First-principles data

| Crystal | Symmetry | Case | Functional | Result |
|---|---|---|---|---|
| MnV3 | R-3m, no. 166 | double counting: fixed, bands: pbesol, kelvin: 600 | PBEsol+DMFT at 600 K with a fixed double counting, paramagnetic | DMFT bandgap E_g in the PM phase 0.0 eV; mass renormalisation factor within DMFT 1.29; DMFT Sommerfeld coefficient per mole of formula units 11.5 mJ/(mol K²); largest screened local moment along one axis from paramagnetic DMFT 0.28 μ_B; largest equal-time local moment along one axis in DMFT 2.02 μ_B |
| ClF5 | I4 | (110) surface | r²SCAN | surface formation energy 0.03 J m-2 |